Calculated properties

InB4NAs4 (space group R3m) by PBEsol -> lowest optical phonon at the zone centre (negative if imaginary) 63.64 cm⁻¹
BaInGeH (space group P3m1, No. 156), keeping the SrInGeH lattice by HSE06 -> lowest optical phonon at the zone centre (negative if imaginary) 102.3 cm⁻¹
YMn2Pb2 (space group I4/mmm, No. 139) by HSE06 (remark: not the ground state) -> lowest optical phonon at the zone centre (negative if imaginary) 41.43 cm⁻¹
Li2Tl2STe3 (space group C2), +0.5% biaxial strain in the (001) plane by PBEsol -> lowest optical phonon at the zone centre (negative if imaginary) 36.18 cm⁻¹
Sr2CuS3 (space group Immm, No. 71), keeping the Ba2CuS3 lattice by PBEsol -> lowest optical phonon at the zone centre (negative if imaginary) 66.28 cm⁻¹
L12 NbRu3 by r2SCAN -> lowest optical phonon at the zone centre (negative if imaginary) 135.5 cm⁻¹
ordered Hg0.25Zn0.75S0.5Te0.5 (space group R3m, No. 160) by PET-OMat-S (machine-learned potential) -> lowest optical phonon at the zone centre (negative if imaginary) 20.84 cm⁻¹
ordered Rb0.5K1.5NaAs (space group P3m1, No. 156), uniaxial strain ∥ [11-20]: -3% by PET-OMat-S (machine-learned potential) -> lowest optical phonon at the zone centre (negative if imaginary) 46.99 cm⁻¹
BaLu2S4 (space group Fd-3m) by r2SCAN+D3(BJ)-ATM -> lowest optical phonon at the zone centre (negative if imaginary) 55.74 cm⁻¹, mean electronic relative permittivity 4.798, long-wavelength refractive index (mean over directions) 2.191, birefringence (extraordinary less ordinary index) 0.000
Y6Co4NiPd (space group I4/mmm, No. 139), uniaxial strain ∥ [100]: +1.2% by r2SCAN -> lowest optical phonon at the zone centre (negative if imaginary) 67.18 cm⁻¹
Sr3Sc2O5S (space group P4/mmm, No. 123), +2.25% (001) biaxial strain, out-of-plane dimension fixed by r2SCAN -> lowest optical phonon at the zone centre (negative if imaginary) -38.98 cm⁻¹, mean electronic relative permittivity 4.187, long-wavelength refractive index (mean over directions) 2.046, birefringence (extraordinary less ordinary index) -0.005
MgCd2Se3 (space group Cmc2_1, No. 36), under biaxial strain of -2% in the (001) plane by r2SCAN -> lowest optical phonon at the zone centre (negative if imaginary) 36.39 cm⁻¹